Calculations on the reaction O-H* + Ru(tmm)(CO)3 → O-Ru(CO)3(tmm·H)* (Ru(tmm)(CO)3 = tricarbonyl(trimethylenemethane)ruthenium) at a full inhibitor layer of acetylacetone (enol) (bound by Hacac + OH* → C5H7O2* + H2O; 3.6 per nm²) on amorphous Al₂O₃ film surface with an areal OH density of 7.2/nm² (1.11 nm² cell, gas at 10 Pa) with transition-state theory on rev-vdW-DF2//r2SCAN+rVV10 (remark: not checked against measurements; a higher saddle may lie on the way; a surface atom is drawn up, over an unknown barrier; an unconfirmed saddle; one patch of a glass that a learned potential made; the slab has a lower form; with estimated vibrations) yield a log10 of the first-order rate constant for reaction of the adsorbed species, in s⁻¹, at 250 °C of -11.8.
Calculations on the aqueous Si etch reaction in which water assisted by the F⁻ ion splits the Si-Si bond of the model cluster Si(SiH₃)F₂-SiH₃ (3 further explicit waters, etchant at 1 mol/L, associative path) with ωB97M-V/SMD//B3LYP-D4 (remark: this method missed its lab check) yield a gas-phase electronic term ΔE‡_gas of the Gibbs energy of activation at 25 °C of 61.4 kJ/mol, a continuum solvation correction ΔΔG_solv to the free-energy barrier at 25 °C of 17.5 kJ/mol, a contribution of the zero-point energy change to the free energy of activation at 25 °C of -11.4 kJ/mol, a thermal enthalpy part of the Gibbs energy barrier at 25 °C of -4.4 kJ/mol and an entropy term (-TΔS) of the free energy barrier at 25 °C of 6.9 kJ/mol.
Calculations on a surface Rh atom (bonded to 9 Rh, and to C and Al of the adsorbate; 0.2 Å above the adsorbate-free surface's top heavy atom; one of 2 alike) beside intact adsorbed AlHMe2 on bare Rh(111) (coverage 1.01 per nm²) with r2SCAN on r2SCAN+rVV10 geometries (remark: at best metastable, as a reacted form is lower) yield a ground-state partial charge on Rh from Bader analysis of -0.18 e and a Q_Bader of Rh (final state, incl. core-hole charge) of -0.25 e.
Calculations on bis(ethylcyclopentadienyl)ruthenium adsorbed on a full inhibitor layer of acetic acid (bound by AcOH + NH2* → C2H3O2* + NH3; 4.3 per nm²) on a-Si₃N₄ with an areal density of 4.3 per nm² for NH₂ and 4.3 per nm² for NH (1.16 nm² cell) with transition-state theory on ωB97M-V//r2SCAN+rVV10 (remark: not checked against measurements; one patch of a glass that a learned potential made; the slab has a lower form; with estimated vibrations) yield an Ea(molecular desorption, 250 °C) in the Arrhenius rate law of 0.88 eV, a log10 of the first-order rate constant for molecular desorption in s⁻¹ at 150 °C of 7.7, a log10 of the first-order rate constant for molecular desorption in s⁻¹ at 250 °C of 9.8 and a log10 of the first-order rate constant for molecular desorption in s⁻¹ at 350 °C of 11.1.
With r2SCAN+rVV10 on r2SCAN geometries, we obtain for an extra Li atom in amorphous Y2Si2O7 (charge +1, Fermi level at mid-gap, mean over cells' lowest sites) (remark: not checked against measurements; a learned potential made the glass; the glass settled further in some cells) an insertion energy relative to bulk Li of -2.28 eV and a solution energy with a gas-phase Li atom as reference of -3.90 eV.
With PBEsol at r2SCAN's lattice, we obtain for Al on Hf's site next to interstitial H in monoclinic HfO2 (P21/c) (charge 0, C1 symmetry, local vibrational mode: the highest of 2, mainly a stretch of O-H) a harmonic frequency of 3406 cm^-1.
With RPBE, we obtain for the hcp Ru(0001) / 4 atomic planes of hcp Re(0001) / hcp Ru(0001) junction (listed from the bottom up, strained by up to 1.3%, close-packed rows parallel) (remark: the same calculation in r2SCAN missed its lab check; an idealized interface) a work of adhesion between the rhenium and the upper ruthenium of 5.17 J m-2.
With DFT (r2SCAN), we obtain for Mo₃Ir (Pm-3n, no. 223) (r2SCAN structure) (remark: the lattice has imaginary phonons at 295 K in one or more functionals) a vF (Fermi-surface average) of 3.67 ×10⁵ m/s.